compound	symmetry	case	method	result
RbCu3TiSe4	P-43m	-	r2SCAN+rVV10	volume 25 A^3/atom
hexagonal Fe1 Mo7 S16	P-6m2, no. 187	-	hybrid DFT (HSE06)	calculated Eg 0.0 eV
monoclinic Pb2 Rb2 Se3	C2/c, no. 15	neutral vacant Se site (VSe)	r2SCAN+rVV10	net magnetic moment of the vacancy supercell relative to the pristine supercell 0.00 μ_B
MoSi2-type Zr2Pd	-	-	r2SCAN+rVV10	heat of formation -0.5 eV atom⁻¹